Q: What does r2SCAN+rVV10 with HSE06 band edges give for a Ba2NF(10-14) (R-3m)/Ca2ZnN2(001) (I4/mmm) stack?
A: The valence offset (film less substrate) is -0.0947 eV and the conduction offset (film less substrate) is 0.145 eV.

Task: estimate the r2SCAN+rVV10 with HSE06 band edges result for a Sr2Si(100) (Pnma)/YFeO3(110) (Pnma) stack.
Answer: valence offset (film less substrate) 2.36 eV and conduction offset (film less substrate) -0.482 eV

Task: estimate the r2SCAN+rVV10 with HSE06 band edges result for a BiPO4(0001) (P3_121)/InSe(0001) (R3m) stack.
Answer: valence offset (film less substrate) -2.03 eV and conduction offset (film less substrate) 1.93 eV

Task: estimate the r2SCAN+rVV10 with HSE06 band edges result for an YCuO2(10-10) (P6_3/mmc)/Gd3BiO3(001) (C2/m) stack (remark: 4f levels left out).
Answer: valence offset (film less substrate) -2.89 eV and conduction offset (film less substrate) 0.417 eV

Task: estimate the r2SCAN+rVV10 with HSE06 band edges result for a CuAlO2(10-10) (P6_3/mmc)/Cu2ZnSnS4(100) (I-4) stack.
Answer: valence offset (film less substrate) -0.216 eV and conduction offset (film less substrate) 1.96 eV

Task: estimate the r2SCAN+rVV10 with HSE06 band edges result for an AlTaO4(010) (Pbcn)/In2Ge2O7(010) (C2/m) stack.
Answer: valence offset (film less substrate) 0.512 eV and conduction offset (film less substrate) 1.62 eV

Q: What does r2SCAN+rVV10 with HSE06 band edges give for a SrZnF4(001) (I4_1/a)/ZnS(100) (F-43m) stack?
A: The valence offset (film less substrate) is -4.73 eV and the conduction offset (film less substrate) is -0.476 eV.

Q: What does r2SCAN+rVV10 with HSE06 band edges give for a KZnF3(100) (Pm-3m)/MoSe2(0001) (P6_3/mmc) stack?
A: The valence offset (film less substrate) is -2.53 eV and the conduction offset (film less substrate) is 2.45 eV.

Q: What does r2SCAN+rVV10 with HSE06 band edges give for R3m InSe(0001) on R-3m MgAl2Se4(0001)?
A: The valence offset (film less substrate) is -0.200 eV and the conduction offset (film less substrate) is -1.03 eV.

Q: What does r2SCAN+rVV10 with HSE06 band edges give for a NdBO3(011) (Pnma)/Ga2O3(100) (C2/m) stack (remark: 4f levels left out)?
A: The valence offset (film less substrate) is 0.850 eV and the conduction offset (film less substrate) is 3.11 eV.

Task: estimate the r2SCAN+rVV10 with HSE06 band edges result for Pna21 BiInO3(010) on R-3 Ba2BiSbO6(10-14), fit 2.
Answer: valence offset (film less substrate) -0.677 eV and conduction offset (film less substrate) 0.460 eV

Task: estimate the r2SCAN+rVV10 with HSE06 band edges result for a MoO3(100) (Pnma)/BiCuS2(001) (Pnma) stack.
Answer: valence offset (film less substrate) -2.26 eV and conduction offset (film less substrate) -0.255 eV

Task: estimate the r2SCAN+rVV10 with HSE06 band edges result for an InAs(110) (F-43m)/ScNbO4(110) (P2/c) stack, lattice match 2.
Answer: valence offset (film less substrate) 3.23 eV and conduction offset (film less substrate) -1.62 eV

Q: What does r2SCAN+rVV10 with HSE06 band edges give for I-4 Cu2ZnGeTe4(001) on Fm-3m GeTe(100)?
A: The valence offset (film less substrate) is -0.399 eV and the conduction offset (film less substrate) is -0.291 eV.

Task: estimate the r2SCAN+rVV10 with HSE06 band edges result for an AgCuS(100) (Cmcm)/NaYS2(0001) (R-3m) stack, lattice match 2.
Answer: valence offset (film less substrate) 0.827 eV and conduction offset (film less substrate) -1.23 eV

Q: What does r2SCAN+rVV10 with HSE06 band edges give for a FeSi2(201) (Cmce)/TiO2(100) (P4_2/mnm) stack?
A: The valence offset (film less substrate) is 2.73 eV and the conduction offset (film less substrate) is 0.982 eV.